First-principles data

- Ba2Sn [Pnma], (001) surface, ending in Ba over Sn, from the bulk band edges: HSE06 electron affinity (EA) 1.85 eV
- Ag₂AlBO₄ [I-4], (123) surface plane, outermost layer O (out of AgO), subsurface O, BO, Al and Ag, from the bulk band edges: r2SCAN electron affinity (EA) 5.19 eV
- Mg₂TeSe [Cm], (010) surface plane, outermost layer Mg₂TeSe, subsurface Mg₂TeSe, from the bulk band edges: HSE06 electron affinity (EA) 3.26 eV
- ErO(OH) [P21/m], (100) surface, ending in H over 2 O, from the bulk band edges: r2SCAN (remark: 4f levels left out) electron affinity (EA) 0.67 eV
- Ca₂TiO₄ [Fddd], (001) surface plane, outermost layer 2 O, subsurface Ca₂Ti, from the bulk band edges: r2SCAN electron affinity (EA) 2.66 eV
- AgHg2AlTe4 [I-42m], (001) surface, ending in half a plane of Hg over 2 Te, from the bulk band edges: HSE06 electron affinity (EA) 4.31 eV
- HgCd₃Te₄ [P-4m2], (100) surface plane, outermost layer HgCdTe₂, subsurface Cd₂Te₂, from the bulk band edges: HSE06 electron affinity (EA) 4.52 eV
- RbScCr₂O₈ [P-3m1], (10-10) surface plane, outermost layer O (out of CrO₂), subsurface CrO (out of CrO₂) and 2 O, from the bulk band edges: r2SCAN electron affinity (EA) 6.39 eV
- Sr₃MoO₆ [P2₁/c], (10-1) surface plane, outermost layer O, subsurface O, O and Sr, from the bulk band edges: r2SCAN electron affinity (EA) 3.17 eV
- Ta₂O₅ [C2/m], (311) surface plane, outermost layer a half-occupied layer of O, subsurface Ta, a half-occupied layer of O and O, from the bulk band edges: r2SCAN electron affinity (EA) 6.26 eV; vs experimental value: Ta2O5 (phase not stated): electron affinity = 3.3 eV
- YGaF6 [Fm-3m], (100) surface, ending in F over YGaF4, from the bulk band edges: HSE06 electron affinity (EA) 3.69 eV
- Ba₅Ti₂N₆ [P-1], (100) surface plane, outermost layer Ba, subsurface Ba, from the bulk band edges: r2SCAN electron affinity (EA) -0.02 eV
- ZnNi(CN)₄ [P4₂/mcm], (100) surface plane, outermost layer a half-occupied layer of Zn, subsurface 2 N, from the bulk band edges: HSE06 electron affinity (EA) 3.14 eV
- AgIrF₆ [R-3], (11-20) surface plane, outermost layer F, subsurface F, from the bulk band edges: r2SCAN electron affinity (EA) 7.21 eV
- Ba₂LaTaO₆ [C2/m], (11-1) surface plane, outermost layer O, subsurface 2 Ba, from the bulk band edges: r2SCAN electron affinity (EA) -0.08 eV
- Rb3BAs2 [C2/c], (001) surface, ending in Rb over As, from the bulk band edges: r2SCAN+rVV10 electron affinity (EA) 0.56 eV